{"compound": "Li2AgSn (110)", "space_group": "F-43m, no. 216", "system": "Li2AgSn termination above Li2AgSn", "method": "r2SCAN meta-GGA", "tensile surface stress averaged over directions [N/m]": -0.1}